First-principles data

TaNb2HfO8 (Pmmm) was studied in SevenNet-0 (machine-learned potential) (remark: doubtful: the cell and its end members may not have kept one structure), where its Nb3HfO8–Ta3HfO8 mixing energy (Pmmm endmembers as reference) equals -6.542 meV atom⁻¹.
Ta2NbHfO8 (Pmmm) was studied in r²SCAN (remark: doubtful: the cell and its end members may not have kept one structure), where its Nb3HfO8–Ta3HfO8 mixing energy (Pmmm endmembers as reference) equals -10.69 meV atom⁻¹.